{"compound": "In3S3Sb", "space_group": "Cm", "method": "HSE06", "calculated E_g (direct) [eV]": 0.724}
{"compound": "Al3Ga2InN6", "space_group": "Cm", "system": "(001)-plane biaxial strain: +3%, cell clamped out of plane", "method": "HSEsol", "calculated E_g (direct) [eV]": 3.163}
{"compound": "BPSi2", "space_group": "I-42d", "system": "uniaxial [100] strain of +2.4%, laterally clamped", "method": "LDA", "calculated E_g (direct) [eV]": 0.171}
{"compound": "SrIn2O4", "space_group": "Pnma", "experiment": "band gap = 3.6 eV (tunnel structure)", "method": "DD-r²SCANH", "calculated E_g (direct) [eV]": 4.563}
{"compound": "ordered In0.75Ga0.25Se", "space_group": "R3m", "system": "(0001)-plane biaxial strain: +3%, cell clamped out of plane", "method": "r²SCAN+D3(BJ)-ATM", "calculated E_g (direct) [eV]": 0.396}
{"compound": "Bi2O2Se", "space_group": "I4/mmm", "method": "DD-PBE0", "calculated E_g (direct) [eV]": 1.800}
{"compound": "AlBiO3", "space_group": "Cm", "system": "keeping the BiGaO3 lattice", "method": "r²SCAN-L", "calculated E_g (direct) [eV]": 3.111}
{"compound": "Ca3AsBr3", "space_group": "Pm-3m", "method": "LDA", "calculated E_g (direct) [eV]": 1.300}
{"compound": "rhombohedral BiFeO3", "space_group": "R3c", "system": "-1% uniaxial strain along [0001]", "method": "TM", "calculated E_g (direct) [eV]": 1.115}
{"compound": "AlP (aluminum phosphide)", "space_group": "P42/mnm", "experiment": "AlP (zincblende, F-43m): smallest direct gap = 3.62 eV (298 K)", "method": "HSE06", "calculated E_g (direct) [eV]": 2.596}
{"compound": "MgScNO", "space_group": "P4/mmm", "system": "-1.2% uniaxial strain along [001]", "method": "DD-RSH-CAM", "calculated E_g (direct) [eV]": 2.372}
{"compound": "ordered MgS0.25Se0.75", "space_group": "Pm-3m", "system": "at 3 gigapascals", "method": "HSE06", "calculated E_g (direct) [eV]": 2.882}
{"compound": "H6Hf2Te3Zr", "space_group": "Cm", "method": "HISS+SOC", "calculated E_g (direct) [eV]": 1.493}
{"compound": "AgHg2GaS4", "space_group": "I-42m", "system": "+1% biaxial strain in the (001) plane", "method": "HISS+SOC", "calculated E_g (direct) [eV]": 1.701, "energy relative to the unstrained structure [meV atom⁻¹]": 0.890, "average in-plane stress (σ_xx + σ_yy)/2 (tensile > 0) [GPa]": 0.599}
{"compound": "LiS2Y", "space_group": "R-3m", "method": "HSE06", "calculated E_g (direct) [eV]": 3.969}
{"compound": "stannite-type copper cadmium tin selenide", "experiment": "band gap = 0.89 eV (tetragonal)", "method": "HSE06", "calculated E_g (direct) [eV]": 0.609}